Computed values

compound & symmetry & functional & mean electron mass [electron masses] \\
\hline
YScGaN3 & #156 & WC & 0.35 \\